HSE06 gives substitutional Ir on the Nb site (Ir_Nb) in Ba2LaNbO6 (space group C2/m) (on 1 of 4 sublattice sites) a lattice constant a of 10.46 Å, a lattice constant b of 6.072 Å, a lattice constant c of 6.133 Å, a mean distance from the doped site to its 6 nearest neighbours of 1.968 Å and a change in volume per atom of -0.673 %.
SevenNet-0 (machine-learned potential) gives Hf2Pd3In (space group P-3m1) (remark: without LO-TO splitting) a highest zone-center phonon of 143 cm-1.
MACE-MPA-0+D3(BJ) (machine-learned potential) gives a neutral missing As atom (v_As) in AsOF (space group P2_1) (supercell size: 36 atoms, reference: pure elements) a formation energy of 4.9 eV.
r2SCAN+rVV10 gives PtNi5Al6(010) (space group Cmmm) (6.2 Å slab) a theoretical band gap of 0.0 eV.
HISS predicts that Ba2CuZn (space group P63/mmc) has a density of states within about 0.2 eV of the Fermi level of 0.725 states/eV per atom.
r²SCAN gives PtCu4(110) (space group I4/mmm) (3.9 Å slab) a work function of 5.1 eV.
PBEsol gives substitutional O on the N site (O_N) (next to 2 Nb and 4 Ti) in Ti3Nb2C2N3 (space group I4/mmm) (on 1 of 15 sublattice sites) a substitution energy of -1.6 eV.
PBEsol gives Mg5Sc3(100) (space group I4/mmm) (5.0 Å slab) a density of states within about 0.2 eV of the Fermi level of 1.215 states/eV per atom.